| crystal | system | theory | remark | Bader charge of the reacting Si atom at the transition state [e] | Bader charge of the reacting O atom at the transition state [e] |
|---|---|---|---|---|---|
| α-cristobalite SiO2(101) with 4.9 OCH3 per nm² | etch step (*O)3Si(OCH3) + HF(g) + HF(g) → (*O)2SiF(OCH3) + *OH + HF(g) (HF breaking the Si-O back bond, with a second HF as the proton's relay), 1.63 nm² cell | r2SCAN+rVV10 | charges from the smooth valence density | 3.24 | -1.57 |